Relaxed structures from a DFT study of these cases:
- C on O's site with added H near the interface of amorphous Al2O3 on amorphous InGaZnO4
- C on O's site near the interface of amorphous Al2O3 on amorphous InGaZnO4

They can include metastable forms and reference structures, such as a clean host or a free molecule. Learned potentials proposed many of the starting structures, and made any amorphous part.

A periodic cell (Al52CGa20HIn20O157Zn20, charge +1), relaxed in r2SCAN:
271
Lattice="11 0 0 0 11 0 0 0 25.6374" pbc="T T T"
C 5.361 6.83 0.079
Ga 8.289 3.737 0.248
O 7.539 9.43 0.338
O 0.251 9.91 0.276
In 2.521 3.839 0.533
Zn 6.876 0.239 0.586
Zn 3.633 0.418 0.697
In 3.413 7.37 0.948
O 8.899 5.345 0.996
O 5.851 3.224 1.135
Ga 5.468 5.137 1.099
In 10.883 6.089 1.105
O 1.325 7.673 1.071
In 9.398 9.062 1.151
O 3.113 2.1 1.631
O 9.027 2.659 1.563
Zn 10.927 2.855 1.647
O 0.415 0.964 1.738
O 3.622 5.218 1.659
O 3.387 9.601 1.658
Zn 1.498 9.589 1.825
O 5.595 0.326 2.107
O 0.791 4.452 2.216
Ga 5.759 2.092 2.541
O 9.713 7.457 2.564
O 6.323 5.581 2.75
O 8.871 10.496 2.659
Zn 8.309 5.809 2.842
H 5.473 6.96 2.897
Ga 10.464 0.279 3.131
O 4.88 7.648 3.333
Ga 2.905 1.983 3.433
In 4.472 9.968 3.425
Zn 8.805 2.908 3.459
O 0.492 9.685 3.509
O 1.305 6.734 3.683
O 7.12 2.018 3.799
O 4.631 2.688 3.901
Ga 1.42 4.854 3.93
Ga 10.89 7.887 3.944
Zn 5.078 4.761 4.011
O 2.992 0.312 4.142
O 9.177 4.617 4.184
O 1.68 2.953 4.337
Zn 3.149 7.041 4.291
O 10.001 1.5 4.42
In 7.808 0.124 4.497
O 3.265 5.132 4.617
O 6.152 9.844 4.637
Zn 1.753 10.066 4.996
In 6.198 7.88 5.143
O 3.212 8.781 5.077
O 8.003 7.014 5.179
Ga 5.776 2.422 5.505
Zn 0.098 2.774 5.596
O 6.194 4.244 5.557
O 10.821 8.02 5.748
O 0.809 4.782 5.807
O 9.029 10.152 5.874
In 8.271 5.028 5.969
O 6.919 1.167 6.221
In 2.781 3.905 6.313
O 4.964 6.76 6.313
O 4.182 2.219 6.56
Zn 0.361 6.392 6.701
O 1.055 10.616 6.745
In 8.922 8.228 6.766
Zn 2.8 0.819 7.069
O 1.491 2.416 7.147
O 9.758 2.533 7.117
In 3.77 8.236 7.073
In 10.018 0.424 7.167
Zn 5.628 5.262 7.441
O 9.509 6.208 7.42
O 4.22 10.313 7.377
O 1.802 7.525 7.649
O 6.958 8.719 7.598
In 6.404 10.815 7.723
O 7.45 4.427 7.811
Ga 0.905 9.145 7.872
O 3.936 4.411 7.995
O 8.386 0.313 8.53
In 8.02 2.519 8.496
Ga 4.355 2.656 8.549
O 10.182 8.91 8.492
O 6.013 1.855 8.703
In 0.244 3.057 8.751
Zn 8.578 5.499 9.038
O 3.315 1.094 9.113
O 4.19 8.273 9.161
O 10.893 0.972 9.261
O 5.897 6.049 9.299
Ga 3.905 10.17 9.304
O 1.958 9.672 9.359
O 9.454 3.809 9.636
In 6.316 8.106 9.569
Zn 2.218 7.575 9.686
O 5.739 10.334 9.854
Zn 1.597 0.483 9.983
O 1.635 3.893 10.011
Ga 9.969 7.944 10.111
O 8.286 7.109 10.167
O 4.476 3.384 10.391
Ga 4.665 5.244 10.377
O 0.441 6.929 10.415
In 9.331 0.222 10.501
Zn 6.017 1.316 10.585
O 7.916 1.767 10.681
O 3.159 6.343 10.813
Ga 2.82 2.991 11.185
O 9.742 9.362 11.302
O 2.075 1.376 11.583
In 1.182 5.326 11.628
In 9.13 3.085 11.695
O 3.416 9.347 11.782
O 5.393 5.886 12.04
Zn 7.449 6.391 11.961
Ga 4.232 7.481 11.977
O 5.92 8.418 12.012
O 5.169 1.187 12.271
O 10.955 3.662 12.297
O 10.068 1.005 12.437
Zn 5.053 10.279 12.376
O 8.099 4.688 12.451
O 2.775 4.16 12.581
Ga 0.86 1.24 12.928
Ga 9.8 8.933 13.113
O 8.312 7.769 13.248
Ga 2.289 9.12 13.267
Zn 4.316 4.836 13.436
O 0.542 8.285 13.402
O 3.226 7.368 13.488
O 0.539 5.627 13.643
Ga 5.949 2.01 13.678
O 7.814 2.206 13.734
Ga 6.698 8.443 13.815
O 1.504 10.756 13.817
O 5.864 3.813 14.003
Al 0.029 4.004 14.096
Al 7.713 4.104 14.072
O 6.277 10.206 14.072
O 0.741 2.364 14.339
Al 0.626 7.006 14.644
O 9.504 10.002 14.574
In 9.311 1.117 14.781
O 9.387 3.834 14.858
O 7.422 5.611 15.051
O 3.095 9.262 15.067
O 5.697 7.623 15.232
O 4.096 5.703 15.312
Al 3.616 7.529 15.302
O 5.325 1.461 15.371
O 10.19 7.287 15.612
Al 1.91 10.466 15.562
O 1.955 6.79 15.734
Al 6.188 10.946 15.677
O 3.034 3.39 15.754
Al 5.785 5.728 15.834
O 0.655 4.258 15.981
Al 2.429 5.049 16.039
Al 8.63 6.523 16.027
Al 1.357 2.51 16.054
Al 9.802 9.029 16.078
O 7.832 0.337 16.219
O 2.212 1.001 16.271
O 8.144 8.28 16.311
O 0.461 9.702 16.326
Al 4.57 2.78 16.372
O 10.482 1.892 16.51
Al 9.762 3.592 16.677
O 5.703 4.13 16.767
O 5.511 9.771 16.788
Al 6.484 8.236 16.925
O 8.036 2.854 17.236
O 8.913 5.185 17.189
O 3.929 7.681 17.267
O 6.621 6.408 17.373
Al 7.241 4.376 17.614
O 2.714 10.194 17.699
Al 7.881 1.193 17.766
O 2.488 5.209 17.812
Al 4.16 9.327 17.822
O 4.254 1.961 17.891
O 1.514 2.597 18.026
Al 0.974 9.612 18.033
Al 2.606 1.07 18.108
Al 2.689 6.882 18.29
O 10.306 3.545 18.489
O 1.339 7.974 18.522
O 10.146 9.122 18.477
O 6.454 0.582 18.616
Al 10.862 1.811 18.629
Al 1.159 4.311 18.659
O 6.723 8.525 18.696
O 0.839 0.215 18.814
O 9.293 0.856 18.759
O 0.126 5.76 18.917
Al 7.193 6.818 19.14
Al 9.446 5.071 19.207
Al 10.679 7.464 19.247
O 7.451 4.778 19.327
O 8.933 6.862 19.309
Al 5.082 1.566 19.431
O 4.524 9.378 19.61
Al 9.469 10.324 19.615
Al 6.36 10.006 19.753
O 3.289 0.936 19.864
O 3.422 6.757 19.899
O 1.933 4.235 20.336
O 5.916 6.424 20.324
O 0.453 1.935 20.43
O 5.92 2.869 20.427
O 7.976 10.194 20.462
Al 0.978 0.207 20.698
Al 4.812 7.798 20.683
O 5.537 0.402 20.836
Al 6.142 4.675 20.772
O 9.743 4.721 20.936
O 2.088 9.746 20.867
Al 3.746 10.538 20.897
O 0.069 7.507 20.98
O 10.439 10.384 21.043
Al 2.933 5.525 21.063
O 6.168 8.816 21.415
Al 1.317 3.001 21.469
Al 6.575 1.706 21.769
O 4.374 4.708 21.759
Al 0.02 5.796 21.791
Al 1.623 8.171 21.776
O 3.647 8.084 22.036
O 1.769 6.296 22.137
Al 7.569 9.637 22.085
O 8.226 2.389 22.224
O 7.16 4.936 22.268
Al 8.842 4.218 22.387
O 1.001 0.474 22.515
O 2.691 2.453 22.523
O 0.454 3.992 22.611
O 3.843 10.903 22.71
Al 10.573 10.27 22.835
O 6.998 0.146 22.931
Al 4.114 3.401 22.941
O 9.021 9.112 22.955
O 5.555 2.383 23.074
O 9.768 5.949 23.082
O 0.669 8.862 23.242
Al 2.466 0.831 23.316
Al 5.355 10.9 23.647
Al 9.274 7.497 23.715
Al 4.114 8.039 23.696
Al 8.697 1.704 23.828
Al 6.623 5.716 23.779
O 7.569 7.19 24.096
O 10.007 0.528 24.158
O 9.348 3.5 24.17
O 5.026 6.514 24.156
O 5.411 9.194 24.171
Al 0.123 3.9 24.304
O 4.079 3.563 24.704
O 2.708 8.164 24.674
O 6.775 4.345 24.864
O 2.171 0.474 24.983
Al 5.759 2.666 24.953
Al 0.948 8.427 24.981
O 5.158 0.842 25.13
O 7.507 1.85 25.145
O 0.999 5.114 25.212
O 10.198 7.692 25.222
Al 6.57 8.243 25.156
O 0.625 2.554 25.342
Al 0.461 0.722 25.511

A periodic cell (Al52CGa20HIn20O157Zn20, charge +1), relaxed in r2SCAN:
271
Lattice="11 0 0 0 11 0 0 0 25.6374" pbc="T T T"
C 5.367 6.806 0.046
Ga 8.316 3.741 0.255
O 7.551 9.414 0.334
O 0.268 9.912 0.276
Zn 6.892 0.222 0.6
In 2.516 3.836 0.553
Zn 3.639 0.418 0.689
Ga 5.429 5.057 0.947
O 8.932 5.351 1
In 3.497 7.424 1.024
O 5.895 3.2 1.144
In 10.93 6.105 1.106
O 1.374 7.674 1.089
In 9.416 9.076 1.136
O 3.118 2.095 1.628
O 9.031 2.662 1.571
O 3.366 9.641 1.622
O 0.411 0.964 1.745
Zn 10.928 2.857 1.663
O 3.681 5.157 1.7
Zn 1.49 9.597 1.843
O 5.598 0.293 2.104
O 0.807 4.452 2.218
Ga 5.743 2.052 2.539
O 9.716 7.479 2.558
O 8.856 10.502 2.645
O 6.321 5.629 2.697
H 5.84 6.512 2.706
Zn 8.429 5.848 2.848
Ga 10.443 0.285 3.136
O 4.756 7.668 3.183
Ga 2.877 1.97 3.428
In 4.442 9.915 3.417
Zn 8.791 2.882 3.471
O 0.474 9.695 3.517
O 1.249 6.732 3.683
O 7.106 1.995 3.792
O 4.61 2.678 3.88
Zn 4.949 4.711 3.933
Ga 1.384 4.859 3.955
Ga 10.866 7.912 3.966
O 2.982 0.299 4.122
O 9.165 4.604 4.173
Zn 3.108 7.085 4.212
O 1.673 2.958 4.344
O 10.003 1.511 4.42
In 7.753 0.087 4.494
O 3.214 5.173 4.636
O 6.135 9.773 4.628
In 6.123 7.744 4.859
Zn 1.735 10.092 5.01
O 7.98 7.017 5.103
O 3.153 8.78 5.108
Ga 5.763 2.438 5.498
O 6.168 4.266 5.454
Zn 0.091 2.762 5.609
O 0.771 4.783 5.822
O 10.771 8.031 5.765
In 8.226 5.041 5.938
O 9.002 10.159 5.868
O 6.872 1.151 6.206
In 2.757 3.932 6.331
O 5.028 6.794 6.299
O 4.166 2.249 6.55
Zn 0.32 6.405 6.709
In 8.846 8.238 6.757
O 1.034 10.63 6.754
Zn 2.791 0.833 7.079
O 9.745 2.522 7.12
In 3.81 8.248 7.051
In 9.997 0.409 7.179
O 1.48 2.428 7.152
Zn 5.614 5.303 7.439
O 9.442 6.218 7.392
O 4.218 10.333 7.385
O 1.808 7.521 7.632
O 6.999 8.762 7.729
In 6.389 10.819 7.747
O 7.405 4.412 7.766
Ga 0.902 9.134 7.856
O 3.936 4.436 7.995
O 8.37 0.332 8.541
In 8.009 2.525 8.493
Ga 4.347 2.672 8.539
O 10.178 8.908 8.478
O 6.003 1.867 8.697
In 0.223 3.061 8.754
Zn 8.511 5.509 9.016
O 3.295 1.119 9.104
O 4.196 8.274 9.147
O 10.873 0.982 9.276
O 5.92 6.046 9.316
O 1.955 9.677 9.348
Ga 3.886 10.173 9.305
O 9.423 3.829 9.62
In 6.314 8.115 9.623
Zn 2.231 7.563 9.656
O 5.686 10.371 9.912
Zn 1.583 0.485 9.973
O 1.628 3.893 10.003
Ga 9.971 7.944 10.096
O 8.298 7.097 10.187
O 4.476 3.384 10.387
Ga 4.676 5.243 10.386
O 0.45 6.934 10.402
In 9.313 0.229 10.514
Zn 5.989 1.365 10.592
O 7.901 1.778 10.692
O 3.166 6.343 10.806
Ga 2.814 2.987 11.176
O 9.742 9.364 11.294
O 2.067 1.372 11.577
In 1.186 5.332 11.617
In 9.126 3.099 11.685
O 3.416 9.338 11.783
Zn 7.463 6.388 11.967
Ga 4.226 7.479 11.979
O 5.925 8.414 11.995
O 5.393 5.887 12.051
O 5.15 1.206 12.282
O 10.95 3.67 12.286
Zn 5.069 10.29 12.317
O 10.062 1.012 12.452
O 8.09 4.682 12.46
O 2.777 4.162 12.568
Ga 0.862 1.237 12.929
Ga 9.805 8.928 13.1
O 8.312 7.77 13.249
Ga 2.296 9.122 13.27
Zn 4.312 4.834 13.44
O 0.548 8.284 13.398
O 3.229 7.365 13.494
O 0.555 5.624 13.638
Ga 5.94 2.014 13.688
O 7.803 2.206 13.746
Ga 6.697 8.448 13.808
O 1.504 10.754 13.822
O 5.86 3.817 14.021
Al 0.037 4.003 14.087
Al 7.714 4.096 14.08
O 6.277 10.209 14.06
O 0.768 2.376 14.329
Al 0.637 7.003 14.638
O 9.51 10.002 14.56
In 9.31 1.118 14.773
O 9.397 3.829 14.854
O 7.432 5.605 15.06
O 3.095 9.259 15.073
O 5.708 7.623 15.23
O 4.102 5.704 15.319
Al 3.62 7.528 15.306
O 5.329 1.459 15.382
O 10.196 7.283 15.599
Al 1.911 10.464 15.566
O 1.959 6.788 15.739
Al 6.194 10.942 15.669
O 3.043 3.39 15.76
Al 5.793 5.724 15.835
Al 1.367 2.509 16.05
O 0.661 4.258 15.984
Al 2.434 5.048 16.044
Al 8.639 6.521 16.03
Al 9.809 9.025 16.051
O 7.839 0.331 16.216
O 2.219 0.999 16.274
O 8.159 8.28 16.317
O 0.46 9.7 16.333
Al 4.579 2.78 16.379
O 10.494 1.89 16.501
Al 9.779 3.592 16.672
O 5.711 4.131 16.777
O 5.522 9.77 16.788
Al 6.497 8.236 16.926
O 8.049 2.852 17.232
O 8.929 5.184 17.191
O 3.941 7.68 17.269
O 6.635 6.41 17.375
Al 7.256 4.374 17.613
O 2.722 10.192 17.705
Al 7.893 1.19 17.762
O 2.499 5.208 17.817
Al 4.17 9.327 17.823
O 4.262 1.96 17.899
O 1.524 2.596 18.027
Al 0.979 9.607 18.041
Al 2.614 1.067 18.112
Al 2.703 6.88 18.294
O 10.319 3.544 18.488
O 1.355 7.969 18.528
O 10.169 9.12 18.51
O 6.468 0.582 18.62
Al 10.874 1.812 18.63
Al 1.174 4.307 18.667
O 6.737 8.526 18.699
O 0.851 0.217 18.817
O 9.306 0.856 18.759
O 0.143 5.758 18.933
Al 7.208 6.819 19.14
Al 9.46 5.07 19.206
O 7.465 4.774 19.328
O 8.947 6.859 19.313
Al 10.694 7.465 19.259
Al 5.094 1.565 19.436
O 4.539 9.377 19.613
Al 9.485 10.329 19.625
Al 6.375 10.007 19.755
O 3.297 0.936 19.873
O 3.443 6.753 19.902
O 1.955 4.228 20.343
O 5.938 6.423 20.332
O 0.47 1.939 20.432
O 5.936 2.867 20.434
O 7.99 10.195 20.467
Al 0.995 0.211 20.698
Al 4.83 7.797 20.687
O 5.55 0.401 20.841
Al 6.163 4.672 20.772
O 9.758 4.721 20.936
O 2.1 9.745 20.869
Al 3.758 10.534 20.899
O 0.083 7.508 20.992
Al 2.953 5.521 21.066
O 10.453 10.396 21.055
O 6.184 8.816 21.422
Al 1.339 2.996 21.478
Al 6.589 1.703 21.773
O 4.396 4.712 21.767
Al 0.038 5.793 21.789
Al 1.641 8.17 21.78
O 3.66 8.086 22.039
O 1.788 6.29 22.139
Al 7.59 9.634 22.09
O 8.245 2.381 22.227
O 7.186 4.924 22.27
Al 8.868 4.206 22.385
O 1.024 0.485 22.513
O 2.715 2.47 22.551
O 0.459 3.981 22.614
O 3.86 10.902 22.714
Al 10.6 10.271 22.841
O 7.012 0.142 22.935
Al 4.138 3.419 22.963
O 9.044 9.112 22.963
O 5.577 2.393 23.083
O 9.797 5.943 23.09
Al 2.486 0.836 23.318
O 0.698 8.865 23.251
Al 5.372 10.882 23.649
Al 9.31 7.496 23.718
Al 4.126 8.032 23.699
Al 8.716 1.697 23.829
Al 6.654 5.715 23.768
O 5.05 6.508 24.123
O 7.602 7.182 24.097
O 10.028 0.529 24.163
O 9.358 3.5 24.178
O 5.432 9.181 24.174
Al 0.136 3.905 24.308
O 4.126 3.593 24.737
O 2.744 8.174 24.698
Al 5.793 2.633 24.95
O 6.786 4.352 24.882
O 2.178 0.49 24.981
Al 0.993 8.43 24.992
O 5.173 0.834 25.126
O 7.526 1.838 25.146
O 1.027 5.113 25.21
O 10.236 7.689 25.228
Al 6.589 8.224 25.15
O 0.629 2.563 25.356
Al 0.473 0.728 25.517

A periodic cell (Al52CGa20HIn20O157Zn20, charge +2, net moment 1 μB), relaxed in r2SCAN:
271
Lattice="11 0 0 0 11 0 0 0 25.6374" pbc="T T T"
O 0.219 9.917 0.24
Ga 8.298 3.717 0.257
O 7.522 9.428 0.365
In 2.493 3.856 0.478
Zn 6.875 0.251 0.605
Zn 3.61 0.48 0.674
O 8.856 5.338 1.025
O 5.85 3.237 1.147
Ga 5.474 5.12 1.122
In 10.847 6.081 1.118
In 3.34 7.425 1.087
O 1.255 7.71 1.105
In 9.398 9.055 1.158
O 3.602 5.32 1.501
O 3.114 2.16 1.619
O 9.057 2.646 1.568
O 3.341 9.687 1.581
O 0.441 0.938 1.734
Zn 10.956 2.839 1.653
Zn 1.463 9.71 1.799
O 5.607 0.332 2.123
O 0.817 4.449 2.196
Ga 5.782 2.095 2.554
O 9.694 7.455 2.583
O 8.888 10.517 2.631
O 6.276 5.649 2.767
Zn 8.279 5.838 2.886
H 5.301 7.043 2.853
O 4.521 7.66 2.944
Ga 10.474 0.288 3.147
Ga 2.928 1.981 3.422
In 4.452 9.914 3.368
Zn 8.829 2.901 3.467
O 0.497 9.691 3.513
O 1.321 6.723 3.666
O 7.154 2.005 3.791
O 4.648 2.696 3.903
Ga 1.437 4.85 3.914
Ga 10.918 7.885 3.926
O 3.01 0.295 4.102
Zn 5.15 4.799 4.098
O 9.171 4.617 4.186
O 1.702 2.949 4.329
Zn 3.154 7.034 4.334
In 7.768 0.056 4.431
O 10.035 1.498 4.448
O 6.216 9.644 4.404
O 3.293 5.12 4.583
Zn 1.771 10.068 4.995
O 3.23 8.778 5.092
O 8.025 6.977 5.256
Ga 5.757 2.381 5.503
In 6.315 7.994 5.529
Zn 0.118 2.791 5.595
O 6.229 4.192 5.607
O 10.883 8.011 5.735
O 0.835 4.785 5.788
O 9.015 10.124 5.842
In 8.336 4.99 6.013
O 6.805 1.013 6.121
In 2.794 3.888 6.289
O 4.919 6.734 6.277
O 4.169 2.2 6.561
Zn 0.418 6.386 6.711
O 1.048 10.622 6.737
In 9.033 8.21 6.779
In 9.998 0.463 7.086
Zn 2.793 0.809 7.082
O 1.484 2.419 7.142
O 9.733 2.577 7.1
In 3.722 8.216 7.094
Zn 5.641 5.236 7.448
O 4.216 10.291 7.381
O 9.584 6.189 7.453
O 6.966 8.704 7.558
O 1.782 7.542 7.688
In 6.4 10.836 7.765
O 7.479 4.454 7.853
Ga 0.905 9.183 7.905
O 3.936 4.405 7.973
O 8.395 0.334 8.489
Ga 4.356 2.658 8.547
O 10.184 8.918 8.517
In 8.046 2.548 8.551
O 6.03 1.873 8.683
In 0.259 3.064 8.755
O 3.33 1.089 9.112
Zn 8.633 5.506 9.068
O 10.902 0.974 9.221
O 4.191 8.272 9.169
O 5.875 6.064 9.281
Ga 3.906 10.165 9.316
O 1.959 9.686 9.383
In 6.31 8.102 9.604
O 9.487 3.811 9.668
Zn 2.208 7.586 9.725
O 5.761 10.327 9.835
Zn 1.598 0.51 9.984
O 1.649 3.898 10.017
Ga 9.971 7.943 10.139
O 8.281 7.119 10.168
O 4.488 3.388 10.383
Ga 4.67 5.25 10.384
O 0.439 6.927 10.439
In 9.354 0.215 10.467
Zn 6.024 1.329 10.584
O 7.927 1.761 10.668
O 3.164 6.344 10.825
Ga 2.835 2.999 11.191
O 9.736 9.367 11.311
O 2.095 1.383 11.585
In 1.185 5.32 11.646
In 9.148 3.053 11.729
O 3.424 9.351 11.778
O 5.409 5.888 12.04
Zn 7.467 6.385 11.984
Ga 4.24 7.482 11.986
O 5.925 8.425 12.006
O 5.184 1.188 12.266
O 10.979 3.644 12.316
O 10.083 1.003 12.386
Zn 5.04 10.285 12.412
O 8.124 4.681 12.454
O 2.788 4.162 12.59
Ga 0.861 1.252 12.916
Ga 9.804 8.95 13.127
O 8.318 7.775 13.253
Ga 2.287 9.119 13.262
Zn 4.331 4.835 13.443
O 0.542 8.287 13.405
O 3.226 7.372 13.488
Ga 5.969 2.006 13.676
O 7.838 2.199 13.726
O 0.528 5.628 13.653
Ga 6.705 8.447 13.82
O 1.506 10.76 13.798
O 5.883 3.809 13.994
Al 0.03 4 14.114
Al 7.723 4.107 14.076
O 6.274 10.208 14.077
O 0.696 2.332 14.361
O 9.511 10.013 14.593
Al 0.622 7.01 14.652
In 9.325 1.123 14.81
O 9.386 3.83 14.874
O 7.426 5.617 15.05
O 3.097 9.268 15.062
O 5.696 7.628 15.231
O 4.099 5.705 15.309
Al 3.615 7.534 15.303
O 5.332 1.465 15.365
Al 1.907 10.474 15.54
O 10.193 7.294 15.629
O 3.033 3.388 15.748
O 1.957 6.791 15.736
Al 6.188 10.949 15.683
Al 5.787 5.735 15.833
O 0.66 4.253 15.981
Al 2.434 5.05 16.038
Al 8.631 6.529 16.031
Al 1.358 2.507 16.063
Al 9.806 9.034 16.108
O 7.83 0.342 16.227
O 2.215 0.998 16.27
O 8.14 8.284 16.31
O 0.474 9.706 16.319
Al 4.572 2.781 16.365
O 10.483 1.891 16.544
Al 9.759 3.593 16.69
O 5.703 4.133 16.758
O 5.512 9.774 16.794
Al 6.484 8.239 16.927
O 8.035 2.857 17.247
O 8.912 5.188 17.194
O 3.929 7.683 17.27
O 6.619 6.411 17.374
Al 7.237 4.38 17.61
O 2.724 10.202 17.72
Al 7.877 1.196 17.774
O 2.491 5.21 17.813
Al 4.164 9.327 17.83
O 4.258 1.963 17.885
O 1.519 2.595 18.03
Al 0.987 9.616 18.023
Al 2.613 1.071 18.106
Al 2.686 6.884 18.291
O 10.137 9.122 18.444
O 10.312 3.55 18.494
O 1.339 7.981 18.528
O 6.45 0.581 18.624
Al 10.858 1.808 18.622
Al 1.16 4.311 18.656
O 6.719 8.527 18.701
O 0.831 0.208 18.818
O 9.287 0.856 18.771
O 0.129 5.767 18.912
Al 7.19 6.82 19.139
Al 9.447 5.079 19.194
Al 10.678 7.469 19.238
O 7.443 4.783 19.324
O 8.931 6.867 19.306
Al 5.078 1.567 19.427
O 4.529 9.377 19.625
Al 9.469 10.316 19.605
Al 6.361 10.009 19.75
O 3.297 0.942 19.864
O 3.415 6.764 19.909
O 1.929 4.232 20.336
O 5.915 6.428 20.331
O 0.444 1.925 20.431
O 5.914 2.871 20.423
O 7.977 10.183 20.459
Al 0.967 0.197 20.694
Al 4.81 7.799 20.694
O 5.543 0.402 20.846
Al 6.142 4.675 20.752
O 9.741 4.726 20.923
O 2.092 9.743 20.871
Al 3.744 10.544 20.893
O 0.06 7.513 20.977
O 10.437 10.354 21.042
Al 2.927 5.521 21.063
O 6.163 8.812 21.447
Al 1.302 3.001 21.462
Al 6.576 1.708 21.752
O 4.375 4.711 21.764
Al 0.004 5.802 21.782
Al 1.617 8.162 21.763
O 1.756 6.288 22.135
O 3.638 8.064 22.059
Al 7.576 9.637 22.082
O 8.225 2.378 22.209
O 7.172 4.918 22.245
Al 8.855 4.189 22.365
O 0.989 0.46 22.511
O 2.679 2.453 22.517
O 0.424 3.982 22.604
O 3.837 10.901 22.711
Al 10.58 10.25 22.836
O 7.017 0.144 22.948
Al 4.112 3.387 22.925
O 9.017 9.093 22.966
O 5.552 2.361 23.07
O 9.745 5.944 23.078
Al 2.453 0.831 23.302
O 0.702 8.846 23.261
Al 5.354 10.93 23.637
Al 6.662 5.674 23.748
Al 9.258 7.483 23.727
Al 4.095 8.053 23.71
Al 8.67 1.681 23.816
O 9.994 0.525 24.144
O 7.541 7.177 24.138
O 9.327 3.49 24.166
O 5.047 6.496 24.194
O 5.382 9.21 24.183
Al 0.092 3.901 24.296
O 4.081 3.562 24.689
O 2.737 8.095 24.763
O 6.777 4.334 24.859
O 2.151 0.489 24.968
Al 5.755 2.668 24.951
Al 0.936 8.409 25.005
O 5.158 0.853 25.134
Al 6.554 8.296 25.141
O 7.503 1.852 25.158
O 0.954 5.128 25.2
O 10.175 7.68 25.23
O 0.611 2.561 25.336
Al 0.437 0.727 25.481
C 5.385 6.75 25.612
